According to DFT-PBEsol, Al3N2P [Imm2] (+1.6% biaxial strain in the (001) plane) has a calculated band gap of 0.00 eV.
At the DFT-r2SCAN level, KCsS [P4_2/mmc] shows a calculated band gap of 2.06 eV.